Calculated properties

At the r2SCAN level, YbRhIn (space group Pnma) shows an In 5s PDOS per atom integrated over occupied states of 1.0, an indium 5s band centre (filled states only, Fermi level at zero) of -6.10 eV, an In 5p PDOS per atom integrated over occupied states of 1.9 and an indium 5p band centre (filled states only, Fermi level at zero) of -2.81 eV.
According to r2SCAN+rVV10, Rh3NiSe8 (space group No. 12) has a Ni 3d PDOS per atom integrated over occupied states of 8.6, a nickel 3d band centre (filled states only, Fermi level at zero) of -2.54 eV, a Rh 4d PDOS per atom integrated over occupied states of 7.9, a rhodium 4d band centre (filled states only, Fermi level at zero) of -2.59 eV, a Se 4p PDOS per atom integrated over occupied states of 4.2 and a selenium 4p band centre (filled states only, Fermi level at zero) of -3.36 eV.
According to r2SCAN, Ag2CaF8 (space group No. 97) has an Ag 4d PDOS per atom integrated over occupied states of 8.9, a mean energy of the filled silver 4d states measured from the valence band edge of -3.00 eV, a F 2p PDOS per atom integrated over occupied states of 5.6 and a mean energy of the filled fluorine 2p states measured from the valence band edge of -2.14 eV.
According to r2SCAN, Au6RhBa12 (space group No. 148) has a Ba 5p PDOS per atom integrated over occupied states of 6.0, a barium 5p band centre (filled states only, Fermi level at zero) of -14.53 eV, a Rh 4d PDOS per atom integrated over occupied states of 9.1, a rhodium 4d band centre (filled states only, Fermi level at zero) of -2.15 eV, an Au 5d PDOS per atom integrated over occupied states of 9.8 and a gold 5d band centre (filled states only, Fermi level at zero) of -4.82 eV.
At the r2SCAN+U level, NpScAcO6 (space group No. 163) shows a Sc 3d PDOS per atom integrated over occupied states of 1.2, a mean energy of the filled scandium 3d states measured from the valence band edge of -2.47 eV, an Ac 6d PDOS per atom integrated over occupied states of 0.9, a mean energy of the filled actinium 6d states measured from the valence band edge of -2.64 eV, an Ac 5f PDOS per atom integrated over occupied states of 0.4 and a mean energy of the filled actinium 5f states measured from the valence band edge of -1.93 eV.
At the r2SCAN+rVV10 level, Sr2AuAs2 (space group C2/m) shows an Au 5d PDOS per atom integrated over occupied states of 9.7, a gold 5d band centre (filled states only, Fermi level at zero) of -5.46 eV, an As 4s PDOS per atom integrated over occupied states of 1.8, an arsenic 4s band centre (filled states only, Fermi level at zero) of -11.07 eV, an As 4p PDOS per atom integrated over occupied states of 4.4 and an arsenic 4p band centre (filled states only, Fermi level at zero) of -2.84 eV.
According to r2SCAN, YAu2ZnGa (space group I-4m2) has an Y 4d PDOS per atom integrated over occupied states of 2.1, an yttrium 4d band centre (filled states only, Fermi level at zero) of -2.71 eV, an Au 5d PDOS per atom integrated over occupied states of 9.6, a gold 5d band centre (filled states only, Fermi level at zero) of -5.26 eV, a Zn 3d PDOS per atom integrated over occupied states of 10 and a zinc 3d band centre (filled states only, Fermi level at zero) of -7.63 eV.
According to r2SCAN, InZn7Sr2 (space group No. 115) has a Zn 3d PDOS per atom integrated over occupied states of 10, a zinc 3d band centre (filled states only, Fermi level at zero) of -7.38 eV, an In 5s PDOS per atom integrated over occupied states of 1.6, an indium 5s band centre (filled states only, Fermi level at zero) of -5.58 eV, an In 5p PDOS per atom integrated over occupied states of 3.4 and an indium 5p band centre (filled states only, Fermi level at zero) of -2.47 eV.
At the r2SCAN+rVV10 level, UO2(H2PO2)2·H2O (space group No. 14) shows a U 6d PDOS per atom integrated over occupied states of 1.7, a mean energy of the filled uranium 6d states measured from the valence band edge of -3.24 eV, a U 5f PDOS per atom integrated over occupied states of 2.6, a mean energy of the filled uranium 5f states measured from the valence band edge of -1.45 eV, a H 1s PDOS per atom integrated over occupied states of 0.8 and a mean energy of the filled hydrogen 1s states measured from the valence band edge of -4.30 eV.
According to r2SCAN, AlRh2La2 (space group No. 64) has a La 5d PDOS per atom integrated over occupied states of 2.1, a lanthanum 5d band centre (filled states only, Fermi level at zero) of -2.29 eV, a La 4f PDOS per atom integrated over occupied states of 0.2, a lanthanum 4f band centre (filled states only, Fermi level at zero) of -2.03 eV, a Rh 4d PDOS per atom integrated over occupied states of 8.4 and a rhodium 4d band centre (filled states only, Fermi level at zero) of -2.64 eV.
At the r2SCAN level, WMo6Cr (space group P4/mmm) shows a W 5d PDOS per atom integrated over occupied states of 4.8, a tungsten 5d band centre (filled states only, Fermi level at zero) of -3.07 eV, a Mo 4d PDOS per atom integrated over occupied states of 5.2, a molybdenum 4d band centre (filled states only, Fermi level at zero) of -2.96 eV, a Cr 3d PDOS per atom integrated over occupied states of 5.0 and a chromium 3d band centre (filled states only, Fermi level at zero) of -2.24 eV.
According to r2SCAN, Pd8Ag (space group I4/mmm) has a Pd 4d PDOS per atom integrated over occupied states of 9.3, a palladium 4d band centre (filled states only, Fermi level at zero) of -2.38 eV, an Ag 4d PDOS per atom integrated over occupied states of 9.8 and a silver 4d band centre (filled states only, Fermi level at zero) of -4.16 eV.
According to r2SCAN+rVV10, C17H20ClN (space group No. 4) has a C 2p PDOS per atom integrated over occupied states of 2.9, a mean energy of the filled carbon 2p states measured from the valence band edge of -4.78 eV, a H 1s PDOS per atom integrated over occupied states of 0.7, a mean energy of the filled hydrogen 1s states measured from the valence band edge of -5.47 eV, a N 2p PDOS per atom integrated over occupied states of 3.3 and a mean energy of the filled nitrogen 2p states measured from the valence band edge of -3.46 eV.
According to r2SCAN, Ag7In2Ga2 (space group C2/m) has an Ag 4d PDOS per atom integrated over occupied states of 9.8, a silver 4d band centre (filled states only, Fermi level at zero) of -5.17 eV, an In 5s PDOS per atom integrated over occupied states of 1.3, an indium 5s band centre (filled states only, Fermi level at zero) of -5.60 eV, an In 5p PDOS per atom integrated over occupied states of 2.3 and an indium 5p band centre (filled states only, Fermi level at zero) of -3.31 eV.
At the r2SCAN+rVV10 level, C2H14B2N2 (space group No. 14) shows a N 2p PDOS per atom integrated over occupied states of 4.0 and a mean energy of the filled nitrogen 2p states measured from the valence band edge of -5.23 eV.
At the r2SCAN level, Sc4SiTe3 (space group No. 13) shows a Sc 3d PDOS per atom integrated over occupied states of 1.9, a scandium 3d band centre (filled states only, Fermi level at zero) of -2.61 eV, a Si 3p PDOS per atom integrated over occupied states of 3.4, a silicon 3p band centre (filled states only, Fermi level at zero) of -2.27 eV, a Te 5s PDOS per atom integrated over occupied states of 1.7 and a tellurium 5s band centre (filled states only, Fermi level at zero) of -12.45 eV.
According to r2SCAN, ScPd2Ba3O9 (space group No. 164) has a Ba 5p PDOS per atom integrated over occupied states of 5.9, a barium 5p band centre (filled states only, Fermi level at zero) of -10.30 eV, a Pd 4d PDOS per atom integrated over occupied states of 7.8, a palladium 4d band centre (filled states only, Fermi level at zero) of -4.22 eV, a Sc 3d PDOS per atom integrated over occupied states of 1.3 and a scandium 3d band centre (filled states only, Fermi level at zero) of -2.88 eV.
According to r2SCAN+rVV10, C22H24N4O8 (space group No. 2) has a N 2p PDOS per atom integrated over occupied states of 3.4 and a mean energy of the filled nitrogen 2p states measured from the valence band edge of -6.30 eV.
At the r2SCAN level, Co2KS2 (space group No. 139) shows a K 3p PDOS per atom integrated over occupied states of 6.0, a potassium 3p band centre (filled states only, Fermi level at zero) of -14.63 eV, a Co 3d PDOS per atom integrated over occupied states of 7.6, a cobalt 3d band centre (filled states only, Fermi level at zero) of -2.60 eV, a S 3p PDOS per atom integrated over occupied states of 5.0 and a sulfur 3p band centre (filled states only, Fermi level at zero) of -4.13 eV.
At the r2SCAN level, InAg2Sc (space group No. 194) shows a Sc 3d PDOS per atom integrated over occupied states of 1.8, a scandium 3d band centre (filled states only, Fermi level at zero) of -1.77 eV, an Ag 4d PDOS per atom integrated over occupied states of 9.7, a silver 4d band centre (filled states only, Fermi level at zero) of -5.39 eV, an In 5s PDOS per atom integrated over occupied states of 1.3 and an indium 5s band centre (filled states only, Fermi level at zero) of -6.03 eV.
At the r2SCAN level, ErAgGe (space group P-62m) shows an Er 5d PDOS per atom integrated over occupied states of 2.1, an erbium 5d band centre (filled states only, Fermi level at zero) of -2.80 eV, an Ag 4d PDOS per atom integrated over occupied states of 9.7, a silver 4d band centre (filled states only, Fermi level at zero) of -5.45 eV, a Ge 4s PDOS per atom integrated over occupied states of 1.4 and a germanium 4s band centre (filled states only, Fermi level at zero) of -9.00 eV.
According to r2SCAN+rVV10, NpMgAc2S6 (space group No. 14) has an Ac 6d PDOS per atom integrated over occupied states of 1.7, an Ac 5f PDOS per atom integrated over occupied states of 0.5, a mean energy of the filled actinium 5f states measured from the valence band edge of -3.23 eV, a Np 6d PDOS per atom integrated over occupied states of 2.4, a Np 5f PDOS per atom integrated over occupied states of 3.9 and a mean energy of the filled neptunium 5f states measured from the valence band edge of -0.61 eV.
According to r2SCAN, RhTlCs2F6 (space group No. 225) has a Cs 5p PDOS per atom integrated over occupied states of 5.9, a mean energy of the filled cesium 5p states measured from the valence band edge of -7.34 eV, a Tl 6s PDOS per atom integrated over occupied states of 1.8, a mean energy of the filled thallium 6s states measured from the valence band edge of -3.08 eV, a Tl 6p PDOS per atom integrated over occupied states of 0.4 and a mean energy of the filled thallium 6p states measured from the valence band edge of -5.53 eV.
According to r2SCAN+rVV10, GdTlSiS4 (space group No. 4) has a Tl 6s PDOS per atom integrated over occupied states of 1.9, a mean energy of the filled thallium 6s states measured from the valence band edge of -3.55 eV, a Tl 6p PDOS per atom integrated over occupied states of 0.8, a Gd 5d PDOS per atom integrated over occupied states of 1.7, a Gd 4f PDOS per atom integrated over occupied states of 7.1 and a mean energy of the filled gadolinium 4f states measured from the valence band edge of -4.16 eV.